First-principles data

Calculations on B solute at the fcc Cu Σ5 (001) twist grain boundary (most stable solute configuration, Γ = 1/0.64 atoms/nm²) with r2SCAN meta-GGA yield a d_min(B-Cu) at the B solute of 2.04 Å, a Q_Bader(B solute) of -0.37 e and a Voronoi cell volume of the B solute of 8.0 Å3.